DFT results

compound; symmetry; system; method; result
fluorite-type AuIn₂; -; -; PBE+D3; "density of states N(E) averaged over approximately EF ± 0.2 eV 0.347 states/eV per atom; average band velocity magnitude at EF 11.59 10⁵ m/s"
TiMoC; No. 156; -; r2SCAN+SOC; "density of states N(E) averaged over approximately EF ± 0.2 eV 0.452 states/eV per atom; average band velocity magnitude at EF 2.019 10⁵ m/s"
CaCuO2; P4/mmm; at 5 GPa; PBE+D3; "density of states N(E) averaged over approximately EF ± 0.2 eV 0.176 states/eV per atom; average band velocity magnitude at EF 6.646 10⁵ m/s"
white tin (tin); -; -1.6% biaxial strain in the (001) plane; revPBE; "density of states N(E) averaged over approximately EF ± 0.2 eV 0.439 states/eV per atom; average band velocity magnitude at EF 13.22 10⁵ m/s"
ScPt; No. 221; on the lattice of ScRu; rev-vdW-DF2; "density of states N(E) averaged over approximately EF ± 0.2 eV 0.581 states/eV per atom; average band velocity magnitude at EF 7.759 10⁵ m/s"
B2 TiRu; -; +3% biaxial strain in the (110) plane; PBEsol; "density of states N(E) averaged over approximately EF ± 0.2 eV 0.259 states/eV per atom; average band velocity magnitude at EF 6.920 10⁵ m/s; direction-averaged Drude plasma frequency 4.705 eV; ρ0λ averaged over transport directions 15.52 10⁻¹⁶ Ω m²; strain energy per atom 28.94 meV atom⁻¹; average in-plane stress (tensile positive) 10.45 GPa"
VGa2; P6/mmm; -; PBEsol; "density of states N(E) averaged over approximately EF ± 0.2 eV 0.721 states/eV per atom; average band velocity magnitude at EF 2.812 10⁵ m/s; direction-averaged Drude plasma frequency 3.796 eV; ħω_p,ab 3.438 eV; c-axis Drude plasma frequency 4.428 eV; ρ0λ averaged over transport directions 12.96 10⁻¹⁶ Ω m²"
TaWTi2; Fm-3m; -; LDA; "density of states N(E) averaged over approximately EF ± 0.2 eV 1.766 states/eV per atom; average band velocity magnitude at EF 4.064 10⁵ m/s"
hexagonal titanium diboride; -; at 3 GPa; PBE; "density of states N(E) averaged over approximately EF ± 0.2 eV 0.134 states/eV per atom; direction-averaged Drude plasma frequency 3.567 eV; ħω_p,ab 3.668 eV; c-axis Drude plasma frequency 3.357 eV; ρ0λ averaged over transport directions 23.02 10⁻¹⁶ Ω m²; basal-plane ρλ 20.97 10⁻¹⁶ Ω m²"
Ti₂ZrC₃; No. 139; -; LDA; density of states N(E) averaged over approximately EF ± 0.2 eV 0.134 states/eV per atom
TaGaN₂; No. 156; -; PBEsol; "density of states N(E) averaged over approximately EF ± 0.2 eV 0.428 states/eV per atom; average band velocity magnitude at EF 3.936 10⁵ m/s; GH 68.79 GPa; Young's modulus E in the Hill approximation 184.9 GPa; elastic constant C11 308.6 GPa; elastic constant C12 119.3 GPa"
ScPd3; Pm-3m; on the lattice of TiPd3; r2SCAN; "density of states N(E) averaged over approximately EF ± 0.2 eV 0.603 states/eV per atom; average band velocity magnitude at EF 4.067 10⁵ m/s"